PtSb2 (space group P-3m1) was studied in GGA-PBEsol, where its lattice constant a equals 3.935 Å, its unit-cell edge length c equals 5.209 Å, its crystal density equals 10.43 g/cm3, its ⟨dNN⟩ equals 2.677 Å and its minimum nearest-neighbour distance equals 2.677 Å. In the lab, PtSb2 (geversite, pyrite type, Pa-3) shows a density of 10.91 g/cm³.